Computed values

Within MACE-MPA-0 (machine-learned potential), AuRhO2 (gold rhodium oxide) (P63/mmc) is found to have an elastic stiffness constant C44 of 38.81 GPa, a Poisson's ratio (Hill) of 0.356, a polycrystalline longitudinal sound velocity of 4.377 km s⁻¹, a S-wave velocity of the polycrystalline material of 2.070 km s⁻¹ and a θ_D^el of 294.2 K.
Within PET-MAD-S 1.6 (machine-learned potential), a (010)-oriented surface of TaRuSi (tantalum ruthenium silicide) (Pnma) (film 3.8 angstroms in thickness) is found to have a surface energy γ of 2.73 J m⁻².
Within DFT-HSE06, phosphorus replacing nitrogen (P_N) (3-fold site) in BaN3Cl (P21/m) (on 1 of 18 sublattice sites) is found to have a substitution energy of 1.00 eV.
Within DFT-r2SCAN, Ru6GaGe (P-6m2) (remark: doubtful: the average over energy may be far from the value at the Fermi level itself, and can even change the other way) is found to have a density of states within about 0.4 eV of the Fermi energy of 1.270 states/eV per atom.
Within DFT-HSE06, a (001) thin film of IrSbAs (approximately 9 Å thick, indexed in the ordered unit cell, with Bi on the outermost As sites) is found to have a computed band gap E_g of 0.00 eV.
Phosphorus replacing boron (P_B) in La3Pt9ZnB2 (lanthanum platinum zinc boride) (P-3m1) (on 1 of 4 sublattice sites) was studied in DFT-r2SCAN, where its a equals 5.758 Å, its lattice parameter c equals 9.737 Å, its average nearest-neighbor distance at the 6-coordinate dopant site equals 2.434 Å and its ΔV/V (per-atom volumes) equals 2.760 %.
Within HSE12, a (110)-oriented surface of TiCoAl intermetallic (Cmcm) (film 10.9 angstroms in thickness) (remark: doubtful: it includes the strain energy of another functional's geometry) is found to have a surface energy γ of 2.69 J m⁻².
Lead replacing aluminum (Pb_Al) in Ba3AlO5 (barium aluminum oxide) (I4/mcm) (on 1 of 8 sublattice sites) was studied in DFT-PBEsol, where its density of states within about 0.4 eV of the Fermi energy equals 0.774 states/eV per atom.
Within vdW-DF-C09, a (101)-oriented surface of Hf5MoRu4 intermetallic (P4/mmm) (film 6.3 angstroms in thickness) is found to have a work function Φ of 3.38 eV.
Within GW (G0W0 from PBE), niningerite (magnesium sulphide) is found to have a computed band gap E_g of 4.16 eV.
A (101)-oriented surface of BeAg2I4 (beryllium silver iodide) (I-42m) (film 11.2 angstroms in thickness) was studied in HISS, where its computed minimum vertical band gap equals 4.311 eV.
Within DFT (LDA), S substituting for O in Ba3Ta4O12 (Im-3m) (8.33% S) is found to have a density of states within about 0.4 eV of the Fermi energy of 0.202 states/eV per atom.
Within DFT-r2SCAN, Ga3PAsSb (Cm) is found to have an a of 21.08 Å, a lattice constant b of 4.054 Å, a lattice parameter c of 6.683 Å and a conventional unit-cell parameter β of 90.01 °.
V8Co3Pd9 intermetallic (Cm) was studied in DFT-PBEsol (remark: doubtful), where its density of states within about 0.4 eV of the Fermi energy equals 1.185 states/eV per atom, its spin polarization P close to the Fermi level equals -2.60 %, its max. atomic spin moment m_s equals 0.881 μB and its E_mix (ref. V2Co3 and V2Pd3, both Cmcm) equals 38.42 meV atom⁻¹.
Within HSEsol, an ultrathin sheet of PdZrWSe6 (palladium zirconium tungsten selenide) (Cm) (thickness of 2 layers) is found to have a density of states within about 0.2 eV of the Fermi energy of 0.171 states/eV per atom.
A neutral scandium vacancy (V_Sc) in Sc2SbBi (R-3m) (28-atom simulation cell, with respect to the elemental phases) was studied in PET-OMAD-S (machine-learned potential), where its ΔE_f equals 3.29 eV.
Within DFT-HSE06, a (11-20)-oriented surface of CaVB4 (calcium vanadium boride) (P6/mmm) (film 7.6 angstroms in thickness) is found to have a computed band gap E_g of 0.00 eV.
Within SOGGA11, bismuth replacing antimony (Bi_Sb) in Ca2Au2PSb (P3m1) (on 1 of 9 sublattice sites) (remark: doubtful: it includes the strain energy of another functional's geometry) is found to have a substitution energy of 0.59 eV.
A (001)-oriented surface of dihafnium nitride (Pnnm) (film 4.8 angstroms in thickness) was studied in BEEF-vdW, where its density of states within about 0.2 eV of the Fermi energy equals 0.864 states/eV per atom.
A (101)-oriented surface of Sc6C2Bi3 (I4/mmm) (film 8.7 angstroms in thickness) was studied in PET-OMat-S (machine-learned potential), where its surface energy γ equals 0.81 J m⁻².
A sheet of CoTeBr (C2/m) (3 layers) was studied in DFT (LDA), where its electron affinity equals 4.74 eV.
Within DFT-HSE06, arsenic replacing silicon (As_Si) in ZrPdSi (zirconium palladium silicide) (Pnma) (on 1 of 8 sublattice sites) is found to have a substitution energy of -0.16 eV.
Within HSEsol, Sr2Pd2Ag intermetallic (P4/mbm) is found to have a density of states within about 0.4 eV of the Fermi energy of 0.384 states/eV per atom.
Within DFT-HSE06, a (11-20)-oriented surface of η-Ti3N2 (R-3m) (film 6.0 angstroms in thickness) (remark: doubtful: it includes the strain energy of another functional's geometry) is found to have a surface energy γ of 2.91 J m⁻².
Platinum replacing vanadium (Pt_V) in calcium orthovanadate (C2/m) (on 1 of 8 sublattice sites) was studied in DFT-r2SCAN, where its computed energy gap between occupied and unoccupied states equals 0.970 eV.
Within DFT-r2SCAN, Al substituting for Si in TiNi2Si2 (I4/mmm) (10% Al) is found to have an a of 3.591 Å, a lattice parameter c of 9.961 Å, an average nearest-neighbor distance at the 5-coordinate dopant site of 2.309 Å and a ΔV/V (per-atom volumes) of 0.890 %.
A (100) thin film of ScAgGa intermetallic (approximately 9 Å in thickness, {11-20}-oriented in the parent hexagonal frame, palladium in place of the outermost silver) was studied in HSE03, where its density of states within about 0.2 eV of the Fermi energy equals 0.594 states/eV per atom.
Within DFT-r2SCAN, a (11-20)-oriented surface of Sc4Ru2ZnGa intermetallic (R-3m) (film 9.1 angstroms in thickness) is found to have a mean nearest-neighbor separation of 2.721 Å, a slab thickness between the outermost nuclei of 7.045 Å and a shortest interatomic distance of 2.599 Å.
A (010)-oriented surface of Hf2NbVN4 (hafnium niobium vanadium nitride) (Cm) (film 7.8 angstroms in thickness) was studied in SevenNet-l3i5 (machine-learned potential), where its surface energy γ equals 2.17 J m⁻².
Within DFT-PBEsol, a (110)-oriented surface of FeNi3P2 (iron nickel phosphide) (C2/c) (film 13.5 angstroms in thickness) is found to have a density of states within about 0.2 eV of the Fermi energy of 0.486 states/eV per atom.
Within DFT (LDA), a neutral sulfur vacancy (V_S) (site 5 of 7) in TaW3S7Te (P1) (24-atom simulation cell, with respect to the elemental phases) (remark: doubtful: it includes the strain energy of another functional's geometry) is found to have a ΔE_f of 3.70 eV.
Within DFT-PBEsol, an ultrathin sheet of Zr4S7Se is found to have an IP of 6.22 eV.